Nb2SSeTe2 (P3m1, #156), on the lattice of Mo2SSeTe2 by r2SCAN+SOC -> near-Fermi-level density of states (DOS, window half-width ≈ 0.4 eV) 0.845 states/eV per atom
YPtSiGe (Amm2, #38) by AM05 -> near-Fermi-level density of states (DOS, window half-width ≈ 0.4 eV) 0.340 states/eV per atom
Ti3IrCo2 (P-3m1, #164), +3% uniaxial strain along [1-100] by DFT-r2SCAN -> near-Fermi-level density of states (DOS, window half-width ≈ 0.4 eV) 0.584 states/eV per atom, spin polarization near the Fermi level 57.54 %, maximum local spin moment 1.533 Bohr magnetons
Zr3PdNi3Bi4 (Pm, #6) by SCAN -> near-Fermi-level density of states (DOS, window half-width ≈ 0.4 eV) 0.467 states/eV per atom